First-principles data

DFT-PBE gives the strontium cobalt nitride Sr2CoN2 (I4/mmm, tetragonal) a D_calc of 4.74 g/cm3, a decomposition energy ΔEd (compound minus competing phases) of 5 meV/atom, a cohesion energy of 4.25 eV per atom and a N(EF) of 0.96 per eV per atom.
r2SCANh predicts that BiTh2ON (P3m1) has a D_calc of 10.60 g/cm3 and a decomposition energy ΔEd (compound minus competing phases) of 184 meV/atom.
DFT-r2SCAN predicts that the potassium nickel tin arsenide K5Ni2Sn6As6 (P3m1, trigonal) has a D_calc of 4.66 g/cm3, a cohesion energy of 3.06 eV per atom and a N(EF) of 0.177 per eV per atom.
DFT-r2SCAN predicts that the lithium nickel manganese oxide LiNiMn2O6 (C2/m, monoclinic) has a D_calc of 4.39 g/cm3, a decomposition energy ΔEd (compound minus competing phases) of 49 meV/atom and a cohesion energy of 4.80 eV per atom.